Computed values

SbNiTe3 [#12] (at 4.5 GPa) was studied in rVV10, where its V/N equals 26.3 A^3/atom.

TiF [Fm-3m] (at 10 GPa) was studied in DFT-LDA, where its V/N equals 10.4 A^3/atom.